First-principles data

epsilon-vanadyl phosphate (Cc) was studied in an optimally tuned hybrid, where its computed VBM–CBM gap equals 4.25 eV.
Rb₂B₂Se₇ (C2/c) was studied in HSE06 hybrid DFT, where its computed VBM–CBM gap equals 2.80 eV.
The (001) face of La₂Ni₄CuGe₃ (P4mm) was studied in r2SCAN meta-GGA, where its surface energy per unit area equals 1.22 J m⁻².
Within r²SCAN+rVV10, GeSi7 (I-43m) is found to have an E_f of 0.00 eV atom⁻¹.